formula; case; theory; ∫(ρ↑ − ρ↓) dV over the atom's Voronoi cell [electrons]; site-projected net spin of s character (PAW sphere) [electrons]; l = 1 component of the spin population in the atom's PAW sphere [electrons]; d-orbital spin population in the atom's PAW sphere [electrons]
Si-I; Au_Si–Al_Si center, charge -1, spin 1/2, about Cs symmetry, nucleus: Au with 3 Si at 2.36 to 2.40 Å and 1 Al at 2.53 Å, part of the defect, 2.4 Å from the atom with the most spin; HSE06; 0.173; -0.003; 0.082; 0.039